Computed values

non-SCC DFTB (tight binding) gives rock-salt silicon carbide an energy relative to the R3m structure of 896.5 meV/atom.